wurtzite GaN (space group P63mc), Ca on Ga's site next to S on N's site, charge 0, C3v symmetry, local vibrational mode: the highest of 2, 2-fold degenerate, in a phonon gap
functional: DFT-r2SCAN
remark: its lab check passed, but had no case like this
harmonic vibrational frequency: 415 cm-1
harmonic LVM frequency with the defect's S as S-34 instead of S-32: 407 cm-1